First-principles data

TM gives a neutral missing Si atom (next to 3 Au) in Y₂AuCuSi₂ [P6̄m2, No. 187] (periodic cell with 24 atoms) an electronic density of states near the Fermi level (within about 0.4 eV) of 0.524 states/eV per atom.

LDA gives a neutral Ga-on-Br antisite (site 1 of 2) in AgGaBr2I2 [P1] (30-atom cell, from the pure elements) (remark: doubtful: it includes the strain energy of another functional's geometry) an E_form of 2.63 eV.

r2SCAN predicts that Pb incorporated on the In sublattice (next to 3 Cu, 3 In and 8 Ni) in Ni₅Cu₃In₄ [P3m1, No. 156] (1/12 substitution) has an a-axis length of 4.266 Å, a c lattice constant of 10.64 Å, a mean distance between the dopant and its 14 nearest neighbours of 2.857 Å and a relative variation of the volume per atom of 0.802 %.

HSE06 predicts that CsK₂Au₃C₆ [C2/m, No. 12] has an energy of mixing ΔE_mix (reference states: CsAuC₂ and KAuC₂, both in space group P4/mmm) of 12.25 meV/atom.

r2SCAN predicts that a neutral Fe antisite on the Mn site in FeMnAl₂ [P4/mmm, No. 123] (periodic cell with 32 atoms) (remark: doubtful) has an electronic density of states near the Fermi level (within about 0.4 eV) of 0.510 states/eV per atom, a spin polarization near EF of -28.77 %, a M_tot per cell of 30.96 Bohr magnetons and a maximum site-projected spin moment of 3.386 Bohr magnetons.

r2SCAN gives ZrNi₈Zn₃ [P3m1, No. 156] an a-axis length of 4.701 Å and a c lattice constant of 7.660 Å.

r²SCAN+SOC predicts that Ta₃W₂N₅ [P6̄m2, No. 187] has an electronic density of states near the Fermi level (within about 0.4 eV) of 0.345 states/eV per atom.

PBEsol gives a neutral Ti antisite on the Au site in TiPtAu [I4mm, No. 107] (periodic cell with 27 atoms) an electronic density of states near the Fermi level (within about 0.4 eV) of 0.695 states/eV per atom.